| crystal | system | theory | nearest-neighbor distance from the molecule's H to surface O [Å] | nearest-neighbor distance from the molecule's O to surface H [Å] | max. Δd/d$_0$ of the molecule's O-H bonds on adsorption [%] | Q$_{Bader}$(adsorbate) [e] |
|---|---|---|---|---|---|---|
| Cu2O(100) with 5.6 bridging OH per nm² (a model of copper's native oxide) | butylphosphonic acid adsorbed, 1.43 nm² cell | r2SCAN+rVV10 | 1.61 | 1.75 | 4 | -0.05 |